{"formula": "otherwise H-covered Si(001)-2×1", "case": "band of the Si-H stretch of SiH bonded to Ge and two Si (one mode per cell) at the reacting site after the step Cl* + H* → HCl(g) (with one atom from each of two neighbouring top atoms that aren't dimerised (SiH-Cl and GeH-H); each site atom also has an outer H), 2.4 nm² cell", "xc": "DFT (PBEsol)", "remark": "the product may have lower forms", "band position (harmonic approximation) [cm⁻¹]": 2097}
{"formula": "tetragonal (P4mm) PbTiO3(001) sandwiched between short-circuited V(001) electrodes", "case": "16 cation planes thick, ending in TiO2 below and PbO above, bcc V strained to fit the film, abrupt single-domain model, polarized toward the top interface, planes counted from the interface that the polarization points away from", "xc": "r2SCAN+rVV10", "remark": "not checked against measurements; the electrode is strained by up to 7.9%", "average Bader charge of the cations in cation plane 7 [e]": 2.28, "average Bader charge of the cations in cation plane 8 [e]": 1.42, "average Bader charge of the cations in cation plane 9 [e]": 2.28, "average Bader charge of the cations in cation plane 10 [e]": 1.42, "average Bader charge of the cations in cation plane 11 [e]": 2.28, "average Bader charge of the cations in cation plane 12 [e]": 1.42}
{"formula": "hydrogen substituting for oxygen (H_O) in amorphous InGaZnO4 generated with a cooling rate of 3 K/ps", "case": "mean across sites", "xc": "HISS", "remark": "a learned potential made the glass; not checked against measurements", "reaction energy per H atom for vacancy filling by H2 gas (negative if favourable), vacancy charge 0 empty and +1 filled, EF at the conduction band minimum [eV]": -0.16, "reaction energy per H atom for vacancy filling by H2 gas (negative if favourable), vacancy charge +2 empty and +1 filled, EF at the conduction band minimum [eV]": -1.15}
{"formula": "α-cristobalite SiO2(101) surface with 4.9 single silanol groups per nm²", "case": "band of the symmetric Mo-Cl stretch of Cl bonded to Mo (one mode per cell) at the reacting site before the step O-MoCl4* + H2O + H2O → O-MoCl3(OH)* + HCl + H2O (earlier: MoCl5 binds at O-H and loses Cl as HCl), cell area 1.6 nm²", "xc": "rev-vdW-DF2", "remark": "not checked against measurements", "IIR per cell (E ⊥ surface) [km/mol]": 18}
{"formula": "wurtzite BeO", "case": "substitutional phosphorus on the oxygen site, charge state q = 0, spin S = 1/2", "xc": "DFT (PBEsol)", "remark": "its small supercell probably lowers the symmetry; from a small supercell, whose images affect the defect strongly; rough, as an atom is too loosely held to be harmonic", "bond-stretching force constant k between P and its nearest Be neighbor [eV/Å²]": 13.5, "P–Be stretching force constant for the 2nd nearest Be atom [eV/Å²]": 12.5, "P–Be stretching force constant for the 3rd nearest Be atom [eV/Å²]": 7.8, "bond-stretching force constant k between P and its 4th closest Be atom [eV/Å²]": 8.7}
{"formula": "the reaction Ru(Me-amd)2* → Ru(CH3NC(CH3)NCH2)(Me-amd)* + H* on Ru/Si-terminated CsCl-type RuSi(110)", "case": "Me-amd: N,N'-dimethylacetamidinate", "xc": "r2SCAN+rVV10//rev-vdW-DF2", "remark": "this method puts whole depositions too far uphill", "reaction energy at infinite separation of the adsorbed species [eV]": 0.73}
{"formula": "the gas-phase reaction Ge(NMe2)3 → Ge(NMe2)2 + NMe2", "xc": "r2SCAN-D4//PBE0-D3(BJ)", "remark": "not checked against measurements", "BDE_298 [kJ/mol]": 103.0}
{"formula": "wurtzite-structure GaN containing 25 at.% calcium and 25 at.% tin relative to total cations", "case": "no applied stress, one SQS realization with cell contents Ga24Ca12Sn12N48, uniformly poled (one domain)", "xc": "DFT (r2SCAN)", "remark": "the same calculation in r2SCAN+rVV10 missed its lab check; the gap is narrow, which makes responses unsure", "piezoelectric coefficient d33 [pm/V]": 9.4, "piezoelectric coefficient d31 [pm/V]": -4.3, "piezoelectric coefficient d15 [pm/V]": -5.2, "thin-film piezoelectric coefficient d33,f along c, substrate-clamped [pm/V]": 5.63}
{"formula": "gas-phase reaction [Mg(OH)2]2 → 2 Mg(OH)2", "xc": "CCSD(T)//PBE0-D3(BJ)", "remark": "not checked against measurements", "dissociation enthalpy at 298 K [kJ/mol]": 291.8}
{"formula": "the gas-phase dissociation InMe(OMe)2 → In(OMe)2 + CH3", "xc": "r2SCAN-D4//ωB97X-D3(BJ)", "remark": "not checked against measurements", "BDE at 0 K [eV]": 2.25}
{"formula": "gas-phase electron–WSCl3 collision process yielding the WCl3⁺ fragment ion, a neutral S atom and 2 free electrons", "xc": "r2SCAN-D4//ωB97X-D3(BJ)", "remark": "not checked against measurements; a ground state's spin is unsure", "thermochemical threshold at 0 K [eV]": 13.24}
{"formula": "bare Au(111)", "case": "ordered monolayer of the phosphonic acid C10H6F17O3P (R-PO(OH)2 → RPO3H* + ½ H2, R = 1H,1H,2H,2H-perfluorodecyl), 2.29 molecules per nm², 1 per cell", "xc": "optB88-vdW on rev-vdW-DF2 geometries", "remark": "not checked against measurements; noisy by about 0.05 eV; without the herringbone reconstruction", "Φ_bare [eV]": 5.50}